Calculated properties

Task: estimate the HSE06 hybrid DFT result for a Ge-for-W substitution (Ge$_{W}$) in WAl$_{12}$ (Im$\bar{3}$, cubic) (1 out of 4).
Answer: density of states N(E) averaged over approximately E$_{F}$ ± 0.4 eV 0.259 states/eV per atom

Task: estimate the r²SCAN+rVV10 result for Pd substituting for Rh in NbRhNi2 (Pmmn) (1 in 8).
Answer: density of states N(E) averaged over approximately E$_{F}$ ± 0.4 eV 0.615 states/eV per atom

Q: What does DFT (PBEsol) give for Co$_{2}$CuAl$_{2}$ (I4/mmm, tetragonal)?
A: The frequency of the lowest Γ-point optical mode (negative values denote imaginary frequencies) is 136.0 1/cm.

Q: What does DFT-LDA give for GaAl$_{2}$PAs$_{2}$ (100) (Immm, orthorhombic) (5.4 Å thin film)?
A: The workfunction is 4.9 eV.

Q: What does DFT-LDA give for YCu$_{3}$P$_{2}$ (11$\bar{2}$0) (P$\bar{3}$m1, trigonal) (3.9 Å thin film)?
A: The computed smallest direct gap is 0.621 eV.

Q: What does PBEsol+DMFT give for HfVAu4 (P4/mmm)?
A: The largest lasting magnetic moment of any d shell in the paramagnetic regime is 2.590 μB and the max. d-shell μ$_{inst}$ is 2.975 μB.

Task: estimate the r2SCAN meta-GGA result for ScIn$_{3}$Zn$_{2}$N$_{2}$ (Amm2, orthorhombic).
Answer: mass density 6.732 g cm⁻³, mean NN distance 2.412 Å, unit cell dimension a 4.462 Å, cell length b 3.502 Å, c 17.30 Å and average distance between Sc and its 2 nearest neighbours 2.112 Å

Q: What does HSE06 hybrid DFT give for RbCuTe$_{3}$ (001) (C2/c, monoclinic) (15.4 Å thin film)?
A: The workfunction is 5.0 eV.